Computed values

a freestanding (111)-oriented monoclinic ZrO2 (P21/c) thin film with a thickness of 8 cation layers (unpassivated) was studied in r2SCAN+rVV10 (remark: not checked against measurements), where its ECN of cation layer 1 from each surface, averaged over the two sides equals 5.5, its ECN of cation layer 2 from each surface, averaged over the two sides equals 6.7, its ECN of cation layer 3 from each surface, averaged over the two sides equals 6.7 and its ECN of cation layer 4 from each surface, averaged over the two sides equals 6.7.

a free-standing HfO2 slab (parent phase: polar orthorhombic Pca21, orientation: (111), cation layers: 5) (c as the polar axis, uptake of 1 H2O per surface in a 45 Å² cell) was studied in r2SCAN+rVV10 (remark: not checked against measurements), where its effective CN in cation plane 1, counted from the surface toward which the polarization points equals 5.9, its effective CN in cation plane 2, counted from the surface toward which the polarization points equals 6.7, its effective CN in cation plane 3, counted from the surface toward which the polarization points equals 6.6, its effective CN in cation plane 4, counted from the surface toward which the polarization points equals 6.5 and its effective CN in cation plane 5, counted from the surface toward which the polarization points equals 6.0.

Within r2SCAN+rVV10, a free-standing Hf0.5Zr0.5O2 slab (parent phase: polar orthorhombic Pca21, orientation: (100), cation layers: 6) (each surface takes up 2 O as peroxide per 26 Å² cell, polar direction c, Hf and Zr ordered in alternate layers) (remark: not checked against measurements) is found to have an effective CN in cation plane 1, counted from the surface toward which the polarization points of 6.6, an effective CN in cation plane 2, counted from the surface toward which the polarization points of 6.4, an effective CN in cation plane 3, counted from the surface toward which the polarization points of 6.6, an effective CN in cation plane 4, counted from the surface toward which the polarization points of 6.6, an effective CN in cation plane 5, counted from the surface toward which the polarization points of 6.4 and an effective CN in cation plane 6, counted from the surface toward which the polarization points of 6.5.